Calculations on an In atom (bonded to 5 O; 3.62 Å from the defect) at an O vacancy holding one H (charge -1; as H on metal; the missing O was bonded to 2 In, 1 Ga and 1 Zn; nearest metals In at 1.9 Å, Ga at 1.9 Å, Zn at 2.0 Å, In at 2.7 Å and Ga at 3.6 Å) in a-InGaZnO4 (cooling rate 270 K/ps) with LAK on r2SCAN geometries (remark: such values missed their lab check, which had only other elements; a learned potential made the glass; it may ionize in a larger cell; metals trap two of the electrons, and in HSE06 such forms are almost never as stable as charge +1; the sign means little, as η is near 1) yield a quadrupole coupling C_Q of ¹¹⁵In of 268 MHz.